[DFT-PBE] Rb2FeCl6 [I4/mmm]: net magnetization = 0.44 μB per atom
[DFT-r2SCAN] Tl2RaBaO5 [Cc]: net magnetization = 0.00 μB per atom